Computed values

According to RPBE at r2SCAN's lattice, a Li–Si defect pair (LiGa–SiGa) in beta-Ga2O3 (C2/m) (charge state +1, 4-fold coordinated Ga site, C1 symmetry) has an average Si–O bond length over 2 bonds to the defect Si of 1.639 Å.